Q: What does DFT-r2SCAN give for Ba2TiOF6 (Cc) (at 300 K)?
A: The phonon thermal conductivity along the a axis is 1.5 W/(m·K), the lattice thermal conductivity κ_l in the b direction is 1.2 W/(m·K) and the lattice part of the thermal conductivity along c is 2.0 W/(m·K).

Q: What does DFT-r2SCAN give for Ca2NiN2 (I4/mmm) (at 300 K)?
A: The lattice contribution to the thermal conductivity is 14 W/(m·K), the isotope-pure lattice thermal conductivity (LTC) is 15 W/(m·K), the lattice thermal conductivity at a crystallite size of 100 nm is 9.7 W/(m·K), the phononic thermal diffusivity is 6.4 mm²/s, the ρc_v is 2.23 MJ/(m³ K) and the heat-capacity-weighted relative anharmonic linewidth (% of phonon frequency) is 1.1.

Q: What does DFT-r2SCAN give for rhombohedral AlInZn3O6 (R3m, No. 160) (at a temperature of 300 K)?
A: The lattice contribution to the thermal conductivity is 26 W/(m·K), the isotope-pure lattice thermal conductivity (LTC) is 27 W/(m·K), the lattice thermal conductivity at a crystallite size of 100 nm is 12 W/(m·K), the phononic thermal diffusivity is 9.3 mm²/s, the ρc_v is 2.77 MJ/(m³ K) and the heat-capacity-weighted relative anharmonic linewidth (% of phonon frequency) is 1.0.

Q: What does DFT-r2SCAN give for inverse spinel Mg2SnO4 (Imma) (at 300 K)?
A: The phonon thermal conductivity along the a axis is 22 W/(m·K), the lattice thermal conductivity κ_l in the b direction is 29 W/(m·K) and the lattice part of the thermal conductivity along c is 21 W/(m·K).